First-principles data

Formula, Symmetry, Functional, Volume [Å³/atom]
GdIr5 intermetallic, P6/mmm, DFT (r2SCAN), 17.3
Mg4RhPt intermetallic, P4/mmm, DFT (r2SCAN), 17.2